- intermetallic CoPd2 (Pnma): r²SCAN average Bader charge of Co 0.52 e, average Bader charge of Pd -0.26 e
- Ba7I2Br12 (P-6): r2SCAN+rVV10 average Bader charge of Ba 1.57 e, average Bader charge of I -0.79 e, average Bader charge of Br -0.78 e
- intermetallic WRh2Pt2 (C2/m): r²SCAN average Bader charge of W 1.26 e, average Bader charge of Rh -0.12 e, average Bader charge of Pt -0.50 e
- Ca2Rh5Ga2Sb (calcium rhodium gallium antimonide) (P4/mbm): r²SCAN average Bader charge of Ca 1.36 e, average Bader charge of Rh -0.71 e, average Bader charge of Ga 0.28 e, average Bader charge of Sb 0.29 e